- Hf3TiCN3 (Immm): r²SCAN+SOC formation energy -1.73 eV/atom
- FeCu4S4 (No. 121): PBEsol formation energy -0.31 eV/atom
- Ir3PtAl4 (No. 47): N12 formation energy -0.92 eV/atom
- TiRuAl4 (Amm2): LDA formation energy -0.46 eV/atom
- MgIr2In (No. 225): vdW-DF formation energy -0.27 eV/atom
- EuRhSi (P4/nmm): r2SCAN formation energy -0.94 eV/atom
- Mg2SnSiAs4 (I-4): HSE06 formation energy -0.40 eV/atom
- HfV4Mo3 (No. 123): HSE06 (remark: doubtful: it includes the strain energy of another functional's geometry) formation energy 0.01 eV/atom
- RuPtAgAl (No. 216): BLYP formation energy -0.20 eV/atom
- Nb2WZn (No. 123): r2SCAN formation energy -0.04 eV/atom
- Mo3Se4TeS (No. 8): rVV10 formation energy -0.44 eV/atom
- Sc4HfTaCo6 (I4/mmm): r2SCAN formation energy -0.35 eV/atom
- Au2CuAl (No. 65): HSE06 (remark: doubtful: it includes the strain energy of another functional's geometry) formation energy -0.28 eV/atom
- Al6Si5 (R-3c): r²SCAN+rVV10 formation energy 0.14 eV/atom
- Sr6SnGeNF (No. 216): SevenNet-0+D3(BJ) (machine-learned potential) formation energy -1.18 eV/atom
- BeZnTe2 (P3m1): optPBE-vdW formation energy -0.40 eV/atom
- PtNiGa (No. 194): rev-vdW-DF2 (remark: doubtful: it includes the strain energy of another functional's geometry) formation energy -0.46 eV/atom
- CaYIr2Ga (No. 44): r2SCAN formation energy -0.79 eV/atom
- Ag2NiSnS4 (No. 42): PET-OMat-S (machine-learned potential) formation energy -0.21 eV/atom
- NbMoCuAl5 (No. 25): TPSS (remark: doubtful: it includes the strain energy of another functional's geometry) formation energy -0.32 eV/atom
- Sc3Ir3Co3Al2In (No. 44): r²SCAN+rVV10 formation energy -0.67 eV/atom
- Ti3NbAl4 (No. 6): r²SCAN-L formation energy -0.39 eV/atom
- CsRbGeBrCl3 (Imm2): PET-MAD-S 1.6 (machine-learned potential) formation energy -1.66 eV/atom
- BaAlSiF (No. 129): r2SCAN formation energy -1.82 eV/atom